DFT results

r²SCAN+rVV10 run on clean MgO(100) surface, Cl atom (bonded to 3 F, and to O of the surface) of intact adsorbed ClF3, coverage = 0.71/nm2 (remark: at best metastable, as a reacted form is lower) finished: minimum Cl–F bond length = 1.76 Å, length of the longest chlorine–fluorine bond = 1.86 Å, chlorine–oxygen bond distance to the surface = 1.94 Å, z coordinate relative to the highest non-hydrogen atom of the slab without adsorbate = 2.1 Å